## Li$_3$MgRu$_4$Zn$_4$ (No. 8)
PET-OMat-S (machine-learned potential) results
bulk modulus K: 112 GPa

## La$_3$AuO$_6$ (No. 10)
r²SCAN results
bulk modulus K: 123 GPa

## MnIrCoAl (No. 93)
GGA-PBEsol results
bulk modulus K: 227 GPa

## Mg5Zr4 (I4/mmm)
GGA-PBEsol results
bulk modulus K: 59 GPa

## ZnIn$_2$ (No. 225)
r²SCAN results
bulk modulus K: 50 GPa

## CsKReBr6 (F-43m)
GGA-PBEsol results
remark: not the ground state
bulk modulus K: 13 GPa

## V$_2$Ti$_4$C$_3$N$_3$ (No. 156)
r²SCAN results
bulk modulus K: 264 GPa

## InAl$_5$P$_2$As$_4$ (No. 156)
PET-OMAD-S (machine-learned potential) results
bulk modulus K: 69 GPa

## MnPtPd$_2$ (No. 123)
GGA-PBEsol results
bulk modulus K: 201 GPa

## Ag$_2$CdGeS$_2$Se$_2$ (No. 42)
GGA-PBEsol results
bulk modulus K: 61 GPa

## Al$_6$N$_5$P (No. 146)
HSE results
bulk modulus K: 177 GPa

## VCo$_2$Pb (No. 225)
GGA-PBEsol results
bulk modulus K: 181 GPa